## amorphous SiO2 with 4.1 OH per nm², trihydrido(trimethylamine)aluminium adsorbed, 1.45 nm² cell
transition-state theory on rev-vdW-DF2//r2SCAN+rVV10 results
remark: not checked against measurements; one patch of a glass that a learned potential made; the slab has a lower form
k_B T² d ln k_des/dT for molecular desorption at 250 °C: 1.01 eV
lg(k_des/s⁻¹), molecular desorption, T = 150 °C: 4.8
lg(k_des/s⁻¹), molecular desorption, T = 250 °C: 7.1
lg(k_des/s⁻¹), molecular desorption, T = 350 °C: 8.6
lg(k_des/s⁻¹), molecular desorption, T = 450 °C: 9.7

## amorphous HfO2 with 6.7 OH per nm², tetrakis(dimethylamido)hafnium adsorbed on a full inhibitor layer of butyltrihydroxysilane (bound by Si(nBu)(OH)3 + OH* → SiC4H11O3* + H2O; 4.2 per nm²), less one molecule per cell,, 1.19 nm² cell
transition-state theory on rev-vdW-DF2//r2SCAN+rVV10 results
remark: not checked against measurements; one patch of a glass that a learned potential made; the reference layer relaxed to a lower form; with estimated vibrations
k_B T² d ln k_des/dT for molecular desorption at 250 °C: 0.77 eV
lg(k_des/s⁻¹), molecular desorption, T = 150 °C: 9.9
lg(k_des/s⁻¹), molecular desorption, T = 250 °C: 11.7
lg(k_des/s⁻¹), molecular desorption, T = 350 °C: 12.9

## bare tungsten(110), tetrakis(dimethylamido)hafnium adsorbed on a full inhibitor layer of phenol (bound by phenol → C6H5O* + ½ H2; 2.7 per nm²), less one molecule per cell,, surface cell area 1.48 nm²
transition-state theory on rev-vdW-DF2//r2SCAN+rVV10 results
remark: not checked against measurements; its electronic state is in doubt; with estimated vibrations
k_B T² d ln k_des/dT for molecular desorption at 250 °C: 0.76 eV
lg(k_des/s⁻¹), molecular desorption, T = 150 °C: 10.0
lg(k_des/s⁻¹), molecular desorption, T = 250 °C: 11.8
lg(k_des/s⁻¹), molecular desorption, T = 350 °C: 12.9

## TiN (100), bare, RuO4 adsorbed on a full inhibitor layer of 1-octanethiol (bound by OctSH → C8H17S* + ½ H2; 5.6 per nm²), less one molecule per cell,, surface cell area 1.78 nm²
transition-state theory on r2SCAN+rVV10 results
remark: not checked against measurements; the reference layer relaxed to a lower form; with estimated vibrations
k_B T² d ln k_des/dT for molecular desorption at 250 °C: 5.78 eV
log10 of the pre-exponential for desorption of the adsorbed molecule without reaction, in s⁻¹, at 250 °C: 17.8
lg(k_des/s⁻¹), molecular desorption, T = 150 °C: -51.1
lg(k_des/s⁻¹), molecular desorption, T = 250 °C: -37.9
lg(k_des/s⁻¹), molecular desorption, T = 350 °C: -29.0

## bare Ru(0001), methanesulfonic acid adsorbed, 1.01 nm² cell
transition-state theory on r2SCAN+rVV10 results
remark: a lower, reacted state exists
k_B T² d ln k_des/dT for molecular desorption at 250 °C: 1.11 eV
log10 of the pre-exponential for desorption of the adsorbed molecule without reaction, in s⁻¹, at 250 °C: 17.2
lg(k_des/s⁻¹), molecular desorption, T = 150 °C: 4.0
lg(k_des/s⁻¹), molecular desorption, T = 250 °C: 6.5
lg(k_des/s⁻¹), molecular desorption, T = 350 °C: 8.2
lg(k_des/s⁻¹), molecular desorption, T = 450 °C: 9.4